Within PBEsol ΔSCF on r2SCAN+rVV10 geometries, a C atom (in C3H9Si; bonded to 3 H and Si, and to Mo of the surface; one of 2 alike) of the adsorbed product of the step SiHMe3 → SiMe3* + H* on clean Mo(110) surface (coverage 0.89 per nm²) (remark: not checked against measurements; the product may have lower forms) is found to have a core-level C 1s binding-energy shift (relative to C bonded to 3 H and Si in gaseous SiHMe3, after adding the adsorbate-free surface's work function) of -1.29 eV.
A C atom (in CH3Cl2Si; bonded to 3 H and Si) of reacted SiMeCl3 (split into CH3Cl2Si (on Rh) and Cl (on Rh)) on clean Rh(111) surface (coverage 1.01 per nm²) was studied in RPBE ΔSCF on r2SCAN+rVV10 geometries (remark: not checked against measurements; other products may be lower), where its core-level C 1s binding-energy shift (relative to C bonded to 3 H and Si in gaseous SiMeCl3, after adding the adsorbate-free surface's work function) equals -1.79 eV.
A C atom (bonded to 3 H and N; one of 2 alike) of intact adsorbed HNMe2 on bare RuAl(110) (coverage 1.00 per nm²) was studied in r2SCAN ΔSCF on r2SCAN+rVV10 geometries (remark: not checked against measurements), where its core-level C 1s binding-energy shift (relative to C bonded to 3 H and N in gaseous HNMe2, after adding the adsorbate-free surface's work function) equals -0.82 eV, its initial-state part of the C 1s shift (relative to C bonded to 3 H and N in gaseous HNMe2, after adding the adsorbate-free surface's work function) equals 1.51 eV and its final-state (screening) part of the C 1s shift (relative to C bonded to 3 H and N in gaseous HNMe2, after adding the adsorbate-free surface's work function) equals -2.33 eV.
Within PBEsol ΔSCF on r2SCAN+rVV10 geometries, a C atom (bonded to 3 H and C) of intact adsorbed EtOH on amorphous Al2O3 with a surface fluorine density of 7.2 nm⁻² (coverage 0.90 per nm²) (remark: not checked against measurements; one small patch, and a learned potential made the glass; the surface is metastable, as it has a lower form) is found to have a core-level C 1s binding-energy shift (relative to C bonded to 3 H and C in gaseous EtOH) of 0.77 eV.
A C atom (bonded to 3 H and Si; one of 3 alike) of intact adsorbed SiMe3(NEt2) on bare Ru(0001) (coverage 0.99 per nm²) was studied in r2SCAN ΔSCF on r2SCAN+rVV10 geometries (remark: not checked against measurements; the hole is probably overscreened in this small cell; a charge-transfer final state, so the main line may lie higher), where its core-level C 1s binding-energy shift (relative to C bonded to 3 H and Si in gaseous SiMe3(NEt2), after adding the adsorbate-free surface's work function) equals 0.64 eV and its final-state (screening) part of the C 1s shift (relative to C bonded to 3 H and Si in gaseous SiMe3(NEt2), after adding the adsorbate-free surface's work function) equals -1.31 eV.
A C atom (in C4H10Al; bonded to 2 H, C and Al; C-C 1.53 Å, C-Al 1.98 Å) of reacted AlEt3 (split into C4H10Al (on Co) and C2H5 (on Co)) on clean Co(0001) surface (coverage 1.19 per nm²) was studied in PBEsol ΔSCF on r2SCAN+rVV10 geometries (remark: not checked against measurements; other products may be lower; the hole is probably overscreened in this small cell), where its core-level C 1s binding-energy shift (relative to C bonded to 2 H, C and Al in gaseous AlEt3, after adding the adsorbate-free surface's work function) equals -0.77 eV.
Within r2SCAN ΔSCF on r2SCAN+rVV10 geometries, a C atom (in C5H3F6O2; bonded to 2 C and O) of reacted hexafluoroacetylacetone (enol) (turned into C5H3F6O2 (with H from the slab, on Si)) on H-terminated Si0.5Ge0.5(100)-(2×1) (one H per dimer atom) (coverage 0.82 per nm²) (remark: not checked against measurements; one random arrangement of the alloy; other products may be lower) is found to have a C 1s BE shift from the C site in an isolated Hhfac molecule coordinated to O and 2 C (adjacent non-hydrogen atoms at 1.31, 1.36 and 1.52 Å) of -2.71 eV, an initial-state part of the C 1s shift (relative to C bonded to O and 2 C in gaseous Hhfac, 1.31, 1.36 and 1.52 Å from its heavy neighbours) of -1.49 eV and a final-state (screening) part of the C 1s shift (relative to C bonded to O and 2 C in gaseous Hhfac, 1.31, 1.36 and 1.52 Å from its heavy neighbours) of -1.22 eV.
A C atom (in C3H5O; bonded to O and C, and to O of the surface) of reacted EtCOOH (split into C3H5O (on Ir and O) and OH (on Ir)) on Ir(111) slab with a p(2×2) array of O adatoms in threefold fcc positions (¼ monolayer) (coverage 0.98 per nm²) was studied in PBEsol ΔSCF on r2SCAN+rVV10 geometries (remark: not checked against measurements; other products may be lower), where its C 1s core-electron binding energy shift (ΔCEBE) from C bonded to 2 O and C in an isolated EtCOOH molecule, with the adsorbate-free slab's work function added equals -2.24 eV.
Within r2SCAN ΔSCF on r2SCAN+rVV10 geometries, a C atom (in C2H5; bonded to 3 H and C) of reacted AlEt3 (split into C4H10Al (on O) and C2H5 (on Ga)) on amorphous InGaZnO4 with 6.9 OH groups/nm² (coverage 0.86 per nm²) (remark: not checked against measurements; one small patch, and a learned potential made the glass; the surface is metastable, as it has a lower form; other products may be lower) is found to have a C 1s binding energy shift relative to C bonded to 3 H and C in gas-phase AlEt3 of -0.67 eV, an initial-state part of the C 1s shift (relative to C bonded to 3 H and C in gaseous AlEt3) of 0.46 eV and a final-state (screening) part of the C 1s shift (relative to C bonded to 3 H and C in gaseous AlEt3) of -1.13 eV.
Within HSE06 ΔSCF on r2SCAN+rVV10 geometries, a C atom (in C4H9AlO; bonded to 3 H and Al) of the adsorbed product of the step O-AlMe(OiPr)* + H → O-AlMe(OCMe2)* + H2 (earlier: AlMe2(OiPr) monomer binds at O-H and loses Me as CH4) on (101)-oriented α-cristobalite SiO2 with a single-silanol surface concentration of 4.9 × 10¹⁴ cm⁻² (coverage 0.61 per nm²) (remark: not checked against measurements; the product may have lower forms) is found to have a C 1s photoelectron binding-energy shift ΔE_b, taking C bonded to 3 H and Al in gaseous Me2Al(O-i-Pr) as zero of -0.53 eV.
A C atom (bonded to 3 H and Si; one of 3 alike) of intact adsorbed SiHMe3 on clean TiN(100) (coverage 0.86 per nm²) was studied in r2SCAN ΔSCF on r2SCAN+rVV10 geometries (remark: not checked against measurements; the hole is probably overscreened in this small cell), where its core-level C 1s binding-energy shift (relative to C bonded to 3 H and Si in gaseous SiHMe3, after adding the adsorbate-free surface's work function) equals -1.49 eV and its final-state (screening) part of the C 1s shift (relative to C bonded to 3 H and Si in gaseous SiHMe3, after adding the adsorbate-free surface's work function) equals -2.09 eV.
A C atom (bonded to 1 H at 1.12 Å and 3 Si at 1.91 to 1.96 Å; bonded to the added H; 0.5 Å into the 4H-SiC from the interface at the C face (000-1) of 4H-SiC) at interstitial H (charge +1; at the interface at the C face (000-1) of 4H-SiC) in a stack of SiO2 on the polar faces of 4H-SiC was studied in PBEsol ΔSCF on HSE06 geometries (remark: atoms' shifts narrowly missed their lab check; one small model of the interface), where its defect-induced shift in the C 1s binding energy of the same atom equals 1.62 eV, its initial-state component of the C 1s CLS vs. the same atom in the defect-free cell equals 1.65 eV and its C 1s ΔBE, final-state part (with defect minus without, same atom) equals -0.03 eV.
Within r2SCAN ΔSCF on r2SCAN+rVV10 geometries, a C atom (bonded to O and 2 C, and to O of the surface) of intact adsorbed acetone on hydroxylated (-111) surface of monoclinic HfO2 with 2.3 terminal and 2.3 bridging OH groups per nm² (coverage 0.76 per nm²) (remark: not checked against measurements; a bond of the surface opens) is found to have a core-level C 1s binding-energy shift (relative to C bonded to O and 2 C in gaseous acetone) of -0.52 eV, an initial-state part of the C 1s shift (relative to C bonded to O and 2 C in gaseous acetone) of 1.26 eV and a final-state (screening) part of the C 1s shift (relative to C bonded to O and 2 C in gaseous acetone) of -1.78 eV.
Within r2SCAN ΔSCF on r2SCAN+rVV10 geometries, a C atom (in C9H24HfN3; bonded to 2 H, N and C; one of 3 alike) of the adsorbed product of the step Si-H* + Hf(NEtMe)4 → Si-Hf(NEtMe)3* + HNEtMe on Si(100)-(2×1), with one H on each dimer atom (coverage 0.85 per nm²) (remark: not checked against measurements; the product may have lower forms) is found to have a C 1s binding energy shift relative to C bonded to 2 H, N and C in gas-phase Hf(NEtMe)4 of -0.02 eV, an initial-state part of the C 1s shift (relative to C bonded to 2 H, N and C in gaseous Hf(NEtMe)4) of 1.00 eV and a final-state (screening) part of the C 1s shift (relative to C bonded to 2 H, N and C in gaseous Hf(NEtMe)4) of -1.02 eV.
Within r2SCAN ΔSCF on r2SCAN+rVV10 geometries, a C atom (bonded to H, N and C) of intact adsorbed pyridine on clean W(110) surface (coverage 0.88 per nm²) (remark: not checked against measurements) is found to have a core-level C 1s binding-energy shift (relative to C bonded to H, N and C in gaseous pyridine, after adding the adsorbate-free surface's work function) of -1.25 eV, an initial-state part of the C 1s shift (relative to C bonded to H, N and C in gaseous pyridine, after adding the adsorbate-free surface's work function) of 1.85 eV and a final-state (screening) part of the C 1s shift (relative to C bonded to H, N and C in gaseous pyridine, after adding the adsorbate-free surface's work function) of -3.10 eV.
Within RPBE ΔSCF on r2SCAN+rVV10 geometries, a C atom (bonded to 3 H and C; one of 2 alike) of intact adsorbed iPrOH on bare NiSi(010), in the setting Pnma, whose b is the shortest axis (coverage 0.89 per nm²) (remark: not checked against measurements; the thin slab distorts; the surface is metastable, as it has a lower form; the hole is probably overscreened in this small cell) is found to have a core-level C 1s binding-energy shift (relative to C bonded to 3 H and C in gaseous iPrOH, after adding the adsorbate-free surface's work function) of -0.45 eV.
Within r2SCAN ΔSCF on r2SCAN+rVV10 geometries, a C atom (in C9H10O2Ru; bonded to H, 2 C and Ru; one of 5 alike) of reacted RuCpEt(CO)2 (inserted into a surface Si-N bond) on a-Si3N4 with 4.3 NH2/nm² and 4.3 NH/nm² (coverage 0.86 per nm²) (remark: not checked against measurements; one small patch, and a learned potential made the glass; the surface is metastable, as it has a lower form; other products may be lower) is found to have a core-level C 1s binding-energy shift (relative to C bonded to H, 2 C and Ru in gaseous RuCpEt(CO)2) of -2.26 eV, an initial-state part of the C 1s shift (relative to C bonded to H, 2 C and Ru in gaseous RuCpEt(CO)2) of -1.35 eV and a final-state (screening) part of the C 1s shift (relative to C bonded to H, 2 C and Ru in gaseous RuCpEt(CO)2) of -0.91 eV.
A C atom (bonded to 3 H and C) of intact adsorbed acetic acid on bare monoclinic ZrO2(-111) (coverage 0.75 per nm²) was studied in PBEsol ΔSCF on r2SCAN+rVV10 geometries (remark: not checked against measurements; at best metastable, as a reacted form is lower), where its BE(C 1s) − BE(C 1s, C bonded to 3 H and C in AcOH gas) equals -1.34 eV.
A C atom (in C4HF5; bonded to 2 F and C, and to N of the surface) of reacted hexafluorobutadiene (split into C4HF5 (with H from the slab, on N) and F (with no bond to the surface)) on NH2-terminated AlN(0001) with NH3 replacing NH2 on one in four of the top Al atoms (coverage 1.00 per nm²) was studied in r2SCAN ΔSCF on r2SCAN+rVV10 geometries (remark: not checked against measurements; the slab has an unscreened polarization field; other products may be lower), where its BE(C 1s) − BE(C 1s, C bonded to 2 F and C in C4F6 gas) equals -2.27 eV, its initial-state C 1s binding energy shift with respect to C bound to 2 F and another C in gaseous C4F6 equals -1.19 eV and its relaxation contribution to the C 1s chemical shift, referenced to carbon bonded to 2 F and one C in the free C4F6 molecule equals -1.08 eV.
A C atom (in CH3; bonded to 3 H, and to Zn of the surface) of reacted GaMe3 (split into C2H6Ga (on O) and CH3 (on Zn)) on hydroxylated wurtzite ZnO(0001) with a bridging OH density of 5.6 × 10¹⁴ cm⁻² (coverage 0.92 per nm²) was studied in PBEsol ΔSCF on r2SCAN+rVV10 geometries (remark: not checked against measurements; the slab has an unscreened polarization field; other products may be lower), where its ΔE_B(C 1s) relative to gas-phase TMGa (C bound to 3 H and Ga) equals -3.01 eV.
Within r2SCAN ΔSCF on r2SCAN+rVV10 geometries, a C atom (bonded to 3 H and C; one of 2 alike) of intact adsorbed acetone on clean Cu(111) surface (coverage 1.14 per nm²) (remark: not checked against measurements) is found to have a core-level C 1s binding-energy shift (relative to C bonded to 3 H and C in gaseous acetone, after adding the adsorbate-free surface's work function) of -1.03 eV, an initial-state part of the C 1s shift (relative to C bonded to 3 H and C in gaseous acetone, after adding the adsorbate-free surface's work function) of 1.40 eV and a final-state (screening) part of the C 1s shift (relative to C bonded to 3 H and C in gaseous acetone, after adding the adsorbate-free surface's work function) of -2.43 eV.
Within r2SCAN ΔSCF on r2SCAN+rVV10 geometries, a C atom (bonded to 2 O and C, and to Si of the surface) of intact adsorbed CF3COOH on bare C54-TiSi2(001) (coverage 0.64 per nm²) (remark: not checked against measurements; the thin slab distorts; the surface is metastable, as it has a lower form) is found to have a ΔBE(C 1s) vs. C bonded to 2 O and C in CF3COOH(g) after adding Φ of the adsorbate-free surface of -4.92 eV, an initial-state component of the C 1s binding-energy shift with respect to C bonded to 2 O and another C in the free CF3COOH molecule (vacuum-referenced by adding the adsorbate-free surface's work function) of -1.24 eV and a screening contribution to the C 1s binding energy shift with respect to C bound to 2 O and C in gaseous CF3COOH (adsorbate-free surface work function added) of -3.68 eV.